Calculated properties

## IrAgCd4Al2 (R3m)
PBEsol results
density of states within about 0.2 eV of the Fermi energy: 0.377 states/eV per atom